First-principles data

CHf2NTi2 (space group P2, no. 3) (superlattice with 2/2 periodicity) was studied in MACE-MPA-0 (machine-learned potential), where its bulk modulus B equals 171 GPa.
Within HSE06, the silver aluminum gallium telluride Ag2AlGaTe4 (space group P3m1, no. 156) (superlattice with 1/1 periodicity) is found to have a calculated band-gap energy of 0.00 eV.
FeNiSeTe (space group P-6m2, no. 187) (superlattice with 2/2 periodicity) was studied in PET-OMat-S (machine-learned potential), where its bulk modulus B equals 73 GPa.
I2SSb2Se (space group Pmn2_1, no. 31) was studied in PET-MAD-S 1.6+D3(BJ) (machine-learned potential), where its Hill-averaged shear modulus GH equals 11.04 GPa, its Hill-averaged Young's modulus equals 28.04 GPa and its Poisson's ratio νH in the Hill approximation equals 0.270.
Si2N2O (space group Cmc21) was studied in RPBE, where its hole effective mass (harmonic mean over directions) equals 2.286 mₑ.
VCo2Sn (space group Fm-3m) was studied in LDA (VWN), where its largest atomic spin magnetic moment equals 0.902 Bohr magnetons.
Within LDA, RuPtIr2Co2 intermetallic (space group Pm, no. 6) (superlattice with 1/1 periodicity) is found to have an average distance d_avg from Ru to the 12 nearest atoms of 2.635 Å and an average distance d_avg from Pt to the 12 nearest atoms of 2.656 Å.
Within PET-OMAD-S (machine-learned potential), GeMoSiTi (space group P3m1, no. 156) (superlattice with 1/1 periodicity) is found to have a θD^el of 425.1 K.
C2SbTa (space group P6_3mc, no. 186) was studied in GGA-PBE (remark: doubtful: it includes the strain energy of another functional's geometry), where its formation energy equals 0.62 eV atom⁻¹.
Within r²SCAN, SnGeSeS (space group Pm) (2 + 2 superlattice) (remark: doubtful) is found to have a conduction-band effective mass of 0.23 mₑ.
Within GGA-PBE, the tantalum niobium nitride TaNbN2 (space group Pmma, no. 51) is found to have an electronic DOS in a window of about ±0.4 eV centered on the Fermi energy of 0.186 states/eV per atom.
A freestanding sheet of MoSeTe (two monolayers in the same orientation, selenium above tellurium) was studied in PBE+D3(BJ) (remark: doubtful), where its E_vac − E_VBM equals 4.18 eV.